PbSi$_2$Ge$_3$ (P3m1) by PBEsol => K$_0$ 62 GPa
CdRb$_2$Cs$_2$P$_2$ (R$\bar{3}$m) by PET-MAD-S 1.6 (machine-learned potential) => K$_0$ 14 GPa
TiNbRu3Ga (Amm2) by PBEsol => K$_0$ 243 GPa
CuTa$_3$ (Pm$\bar{3}$n) by PBEsol => K$_0$ 204 GPa
ScTaN2O (Pmc21) by PBEsol => K$_0$ 153 GPa
BSi$_2$Bi (I$\bar{4}$2d) by r2SCAN => K$_0$ 88 GPa
SnZnSe2 (P63mc) by rVV10 => K$_0$ 28 GPa
CsLaTe2 (R-3m) by PET-MAD-S 1.6 (machine-learned potential) => K$_0$ 24 GPa
AgMnCdAlO4 (I-4) by PET-OMat-S (machine-learned potential) => K$_0$ 104 GPa
MgCa$_2$PAs (Cmc2$_1$) by PET-OMat-S (machine-learned potential) => K$_0$ 46 GPa
RhTiAs (P$\bar{6}$2m) by PET-OMat-S (machine-learned potential) => K$_0$ 175 GPa
Cs3AuCl2 (I4/mmm) by PET-MAD-S 1.6+D3(BJ) (machine-learned potential) => K$_0$ 14 GPa
Si$_3$Ge$_{11}$ (R3m) by PET-OMAD-S (machine-learned potential) => K$_0$ 69 GPa
Co$_2$MoW$_2$Ta (Fmm2) by SevenNet-l3i5 (machine-learned potential) => K$_0$ 264 GPa
GaAlSrPo$_4$ (I222) by PET-MAD-S 1.6+D3(BJ) (machine-learned potential) => K$_0$ 27 GPa
Sr2PtAl (Amm2) by PET-MAD-S 1.6 (machine-learned potential) => K$_0$ 39 GPa
ZrLa$_2$BaO$_6$ (R3) by r2SCAN => K$_0$ 105 GPa
ordered NbNiSi$_{0.5}$Ge$_{0.5}$ (Imma) by PBEsol => K$_0$ 212 GPa
W$_2$ZrTa$_3$C$_3$ (P3m1) by PET-OMat-S (machine-learned potential) (remark: doubtful: the cell is unstable against strain in DFT) => K$_0$ 233 GPa
Nb$_3$WSi$_3$Ge (Pm) by PBEsol => K$_0$ 183 GPa
AgYOS (R$\bar{3}$m) by MACE-MPA-0 (machine-learned potential) => K$_0$ 80 GPa
Ba3Zr2SnO9 (P-3m1) by rigid-ion Morse (force field) => K$_0$ 170 GPa
ZrMoSe3Te (P3m1) by rVV10 => K$_0$ 39 GPa
Sc2ZrGaC (P4/mmm) by PBEsol => K$_0$ 121 GPa